DFT results

| formula | system | theory | remark | result |
|---|---|---|---|---|
| α-cristobalite SiO2(101) with 4.9 single silanols per nm² | reaction O-H* + SiH2(NEt2)2 → O-SiH(NEt2)2* + H2 (first ligand exchange), 1.63 nm² cell | HSE06-D3(BJ)//r2SCAN+rVV10 | r2SCAN+rVV10 missed its lab check on barriers | energy barrier relative to the adsorbed reactants 1.47 eV; ETS relative to the separated reactants 0.40 eV; reverse barrier height measured from the adsorbed product state 2.21 eV; overall activation energy (maximum energy increase from any state to any later state, including desorption) 1.47 eV |
| clean Si(001)-2x1, Ge top layer | reaction Si2H6(g) → SiH3* + SiH3* (dissociative adsorption; the two halves go to neighbouring atoms of two dimers in one row) at whichever two nearby dimer atoms give the lowest path (bare Ge and bare Ge), 2.36 nm² surface cell | rev-vdW-DF2//r2SCAN+rVV10 | r2SCAN+rVV10 missed its lab check on barriers; a lower path may exist | activation barrier relative to the adsorbed state 0.97 eV; transition state energy with respect to the isolated reactants 0.46 eV; barrier for the reverse reaction 1.96 eV; overall reaction barrier, maximum energy rise from any state to a subsequent state 0.97 eV |
| Si(100)-(2×1), with one Cl on each dimer atom | etch step (*Si)2(*SiCl)SiCl + HCl(g) → (*Si)2SiCl2 + *SiHCl (HCl breaking the Si-Si dimer bond; biaxially strained by +2%), 1.23 nm² cell | HSE06-D3(BJ)//r2SCAN+rVV10 with a ωB97M-V cluster correction | r2SCAN+rVV10 missed its lab check on barriers; a lower path may exist | activation barrier relative to the adsorbed reactants 1.86 eV; barrier height relative to the separated reactants 1.72 eV; reverse activation barrier 2.15 eV; effective barrier (largest energy rise from an earlier to a later state along the pathway) 1.86 eV |
| amorphous Si3N4 substrate covered with NH2 at 4.3 per nm² and NH at 4.3 per nm² | etch step (*N)2SiF2 + HCl(g) → (*N)SiClF2 + *NH (HCl breaking the Si-N back bond; once the site has reacted with 1 HF), at the Si atom initially bonded to two F (1.59, 1.61 Å) and two N (1.73, 1.75 Å), 1.73 Å bond cleaved, 1.16 nm² surface cell | rev-vdW-DF2//r2SCAN+rVV10 | r2SCAN+rVV10 missed its lab check on barriers; its edge-sharing tetrahedra may be unusually reactive; one patch of a glass that a learned potential made; one site of one small amorphous model; the surface is metastable, as it has a lower form | activation barrier relative to the adsorbed reactants 1.18 eV; barrier height relative to the separated reactants 0.84 eV; reverse activation barrier 0.10 eV; effective barrier (largest energy rise from an earlier to a later state along the pathway) 1.18 eV |
| hydroxylated monoclinic-phase HfO2 (-111), OH site density 2.3 per nm² terminal plus 2.3 per nm² bridging | reaction O-H* + Ru(EtCp)(dmpd) → O-Ru(EtCp)* + Hdmpd (first ligand exchange; dmpd = 2,4-dimethylpentadienyl), 1.31 nm² surface cell | rev-vdW-DF2//r2SCAN+rVV10 | r2SCAN+rVV10 missed its lab check on barriers; the saddle may be that of another motion | activation barrier relative to the adsorbed state 1.27 eV; transition state energy with respect to the isolated reactants 0.40 eV; reverse reaction barrier relative to the adsorbed product state 0.74 eV; overall activation energy, largest rise from any state to a later one, with desorption included 2.12 eV |